Calculated properties

Compound; Symmetry; Case; Functional; Surface energy σ [J/m²]
TiAl3-type Ga3Ta (101) surface; -; -; DFT-r2SCAN; 1.4
Ga8CuAg15B8O32 (101) surface; I-4; -; DFT-r2SCAN; 0.6
AlInN2 (110) surface; Pna21; -; r2SCAN+rVV10; 2.1
AlCsGeO4 (011) surface; Pma2; -; DFT-r2SCAN; 0.9
In3CdGeN5 (102) surface; P21; -; DFT-r2SCAN; 1.4
ScRbTeSe (11-20) surface; R3m; -; r2SCAN+rVV10; 0.5
W3TaZn4Ba8O24 (111) surface; Pm-3m; -; DFT-r2SCAN; 1.0
RbDyS2; R-3m; (10-17) surface; r2SCAN+rVV10; 0.6
SnZn2SiAs4 (110) surface; I-4; -; DFT-r2SCAN; 0.7
SnI2 (01-12) surface; P-3m1; -; r2SCAN+rVV10; 0.2
GaS (20-1) surface; C2/m; -; r2SCAN+rVV10; 0.1
Ru5Si (0001) surface; P-62m; -; DFT-r2SCAN; 2.1